First-principles data

SiH3SiHSiH3 adsorbed on Ni/Si-terminated NiSi(111) precovered with 1.9 Me-amd per nm², 1.54 nm² cell, Me-amd: N,N'-dimethylacetamidinate; rev-vdW-DF2 (remark: this method missed its lab check on clean surfaces; the layer rearranges into a higher form than its reference, and a lower one may exist; the search may have missed a lower arrangement of the layer); E_f (vs. SiH4(g), H2(g)): -0.99 eV
wurtzite AlN [P63mc], Ga on Al's site next to O on N's site, charge 0, spin 1/2, about Cs symmetry, nucleus: Al with 4 N at 1.87 to 1.90 Å, 3.09 Å from the atom with the most spin, mean of 2 alike; DD-PBE0 on HSE06 geometries (remark: this charge is never the stable one); ²⁷Al quadrupolar coupling constant: 2.00 MHz; spin-up minus spin-down electron count in the atom's Voronoi cell: 0.010 electrons